DFT results

Within r2SCAN meta-GGA, GaPdY₂ (space group Amm2) is found to have a density of states within about 0.2 eV of the Fermi level of 0.746 states/eV per atom, a mean Fermi velocity of 3.073 10⁵ m/s, a Drude plasma energy (mean over directions) of 2.937 eV and a resistivity times mean free path, ρλ (mean over directions) of 21.22 10⁻¹⁶ Ω m².
Within MS2, TiMoP2 (space group P-3m1) is found to have a density of states within about 0.2 eV of the Fermi level of 0.417 states/eV per atom and a mean Fermi velocity of 3.126 10⁵ m/s.